[optB88-vdW] Cu3Au-type NbIr3, [111] axis strained uniaxially by +3%: minimum optical phonon frequency ω_min at the Γ point (imaginary modes negative) = 103.1 cm^-1
[OFR2] NbTaAl (space group Imma): near-Fermi-level density of states (DOS, window half-width ≈ 0.2 eV) = 0.709 states/eV per atom
[MS1] Co2SbAsS2 (space group P21): atomic volume = 15.5 Å^3/atom
[GGA-PBEsol] NaLa2FeO6 (space group R-3): E_f = -2.48 eV/atom